Computed values

PBEsol run on HfTaZr2Ge2 (P4mm) (remark: without LO-TO splitting) finished: highest zone-center phonon frequency = 275 cm-1
r2SCAN run on monoclinic ordered GaP0.5As0.5 (Cm), +3% (010) biaxial strain (remark: without LO-TO splitting) finished: highest zone-center phonon frequency = 343 cm-1
r²SCAN+D3(BJ) run on triclinic C10H4Cl5NO2S (P-1), uniaxially strained by -1% along [001] (remark: without LO-TO splitting) finished: highest zone-center phonon frequency = 3205 cm-1
MACE-MPA-0 (machine-learned potential) run on orthorhombic PtRhTa2 (Cmmm) (remark: without LO-TO splitting) finished: highest zone-center phonon frequency = 199 cm-1
PBEsol run on Sr3MnO (Pm-3m) (remark: without LO-TO splitting) finished: highest zone-center phonon frequency = 216 cm-1
SevenNet-0 (machine-learned potential) run on LaYSiN2O2 (P3m1) (remark: without LO-TO splitting) finished: highest zone-center phonon frequency = 1100 cm-1
PBEsol run on rhombohedral Br6PtSr (R-3) (remark: without LO-TO splitting) finished: highest zone-center phonon frequency = 228 cm-1
PET-OMAD-S (machine-learned potential) run on cubic AlAuNb6 (Pm-3) (remark: without LO-TO splitting) finished: highest zone-center phonon frequency = 275 cm-1